First-principles data

HSE06 on r²SCAN+rVV10 geometries run on antiparallel bilayer of boron phosphide on MoS2 in AbA Ba stacking, anion positions in capital letters, lowest plane first, strained to remove the lattice mismatch (remark: not checked against measurements) finished: E_VBM(K) − E_vac (top side) = -5.434 eV, layer 1 character of the valence-band maximum (bottom layer = 1) = 1 %, layer 2 character of the valence-band maximum (bottom layer = 1) = 99 %, energy of the conduction band bottom at K with the top-side vacuum level set to zero = -4.198 eV, projected weight of the lowest-energy conduction band state on layer 1 from the bottom = 100 %, projected weight of the lowest-energy conduction band state on layer 2 from the bottom = 0.00 %
DFT (LDA) run on 5-layer stack of BN in Ab Bc Cb Bc Cb stacking, stacking notation starts at the bottom, capitals mark anions (remark: not checked against measurements) finished: valence band edge referenced to the upper vacuum level = -5.986 eV, CBM energy referenced to the top-surface vacuum level = -2.045 eV
DFT (LDA) run on a parallel bilayer of SnS2 in AbC AbC stacking, sites lettered from the bottom, anions in capitals (remark: not checked against measurements) finished: valence band edge referenced to the upper vacuum level = -6.824 eV, CBM energy referenced to the top-surface vacuum level = -5.433 eV
HSE06 on r²SCAN+rVV10 geometries run on a 5-layer stack of WS2 in AbA CaC BcB CbC BaB stacking, sites lettered from the bottom, anions in capitals (remark: not checked against measurements) finished: vacuum-aligned VBM at Γ (upper-side vacuum) = -5.549 eV, layer 1 character of the valence-band maximum (bottom layer = 1) = 12 %, layer 2 character of the valence-band maximum (bottom layer = 1) = 36 %, layer 3 character of the valence-band maximum (bottom layer = 1) = 32 %, layer 4 character of the valence-band maximum (bottom layer = 1) = 16 %, layer 5 character of the valence-band maximum (bottom layer = 1) = 4 %
rev-vdW-DF2 with spin-orbit coupling run on stack of MoS2, MoS2 and WS2 (bottom to top) in AbA BcB CaC stacking, anion positions in capital letters, lowest plane first, strained to remove the lattice mismatch (remark: not checked against measurements) finished: vacuum-aligned VBM at Γ (upper-side vacuum) = -5.568 eV, layer 1 character of the valence-band maximum (bottom layer = 1) = 10 %, layer 2 character of the valence-band maximum (bottom layer = 1) = 51 %, layer 3 character of the valence-band maximum (bottom layer = 1) = 38 %, conduction band minimum at 0.53 of the way along Γ–K relative to the top vacuum level = -4.553 eV, projected weight of the lowest-energy conduction band state on layer 1 from the bottom = 50 %
DFT (LDA) run on two-quintuple-layer α-In2Se3 slab with stacking sequence AbBcA-BaCcB and both tetrahedral sides turned away from the van der Waals gap, biaxial strain ε = -4%, site order: bottom to top, uppercase = anion (remark: not checked against measurements; a layer's own planes slip at some shifts, so it may keep its form only by symmetry) finished: valence band edge referenced to the upper vacuum level = -4.784 eV, CBM energy referenced to the top-surface vacuum level = -4.300 eV
DFT (r2SCAN) run on α-In2Se3-type Ga2Se3 monolayer, relaxed from a polar start, fourfold metal below and sixfold above (remark: not checked against measurements) finished: valence band edge referenced to the upper vacuum level = -6.371 eV, CBM energy referenced to the top-surface vacuum level = -4.932 eV
rev-vdW-DF2 with spin-orbit coupling run on a parallel bilayer of boron phosphide on WS2 in AbA Ca stacking, sites lettered from the bottom, anions in capitals, strained to a common lattice (remark: not checked against measurements) finished: E_VBM(K) − E_vac (top side) = -5.269 eV, layer 1 character of the valence-band maximum (bottom layer = 1) = 21 %, layer 2 character of the valence-band maximum (bottom layer = 1) = 79 %, energy of the conduction band bottom at K with the top-side vacuum level set to zero = -4.360 eV, projected weight of the lowest-energy conduction band state on layer 1 from the bottom = 6 %, projected weight of the lowest-energy conduction band state on layer 2 from the bottom = 94 %
rev-vdW-DF2 run on antiparallel bilayer of WSe2 in AbA BaB stacking, stacking notation starts at the bottom, capitals mark anions (remark: not checked against measurements) finished: valence band edge referenced to the upper vacuum level = -5.237 eV, CBM energy referenced to the top-surface vacuum level = -3.915 eV
HSE06 on r²SCAN+rVV10 geometries run on monolayer PtSe2 on monolayer GaSe in antiparallel AbbA BaC stacking, anion positions in capital letters, lowest plane first, strained to remove the lattice mismatch (remark: not checked against measurements) finished: valence band maximum with respect to the top-side vacuum level, at 0.21 of the Γ→K distance = -5.958 eV, layer 1 character of the valence-band maximum (bottom layer = 1) = 45 %, layer 2 character of the valence-band maximum (bottom layer = 1) = 55 %, CBM with respect to the top-surface vacuum level (at 0.48 of the distance from Γ to M) = -4.185 eV, projected weight of the lowest-energy conduction band state on layer 1 from the bottom = 4 %, projected weight of the lowest-energy conduction band state on layer 2 from the bottom = 96 %
r²SCAN+rVV10 run on rhombohedral-stacked MoS2 bilayer in the AbA BcB configuration, under 2 GPa of vertical compressive stress, atomic planes lettered upward, capitals mark anions (remark: not checked against measurements) finished: vacuum-aligned VBM at Γ (upper-side vacuum) = -5.596 eV, layer 1 character of the valence-band maximum (bottom layer = 1) = 46 %, layer 2 character of the valence-band maximum (bottom layer = 1) = 54 %, energy of the conduction band bottom at K with the top-side vacuum level set to zero = -4.485 eV, projected weight of the lowest-energy conduction band state on layer 1 from the bottom = 100 %, projected weight of the lowest-energy conduction band state on layer 2 from the bottom = 0.00 %
rev-vdW-DF2 with spin-orbit coupling run on a 4-layer stack of MoSe2 in AbA BcB CbC BcB stacking, sites lettered from the bottom, anions in capitals (remark: not checked against measurements) finished: vacuum-aligned VBM at Γ (upper-side vacuum) = -5.236 eV, layer 1 character of the valence-band maximum (bottom layer = 1) = 9 %, layer 2 character of the valence-band maximum (bottom layer = 1) = 40 %, layer 3 character of the valence-band maximum (bottom layer = 1) = 41 %, layer 4 character of the valence-band maximum (bottom layer = 1) = 10 %, conduction band minimum at 0.56 of the way along Γ–K relative to the top vacuum level = -4.315 eV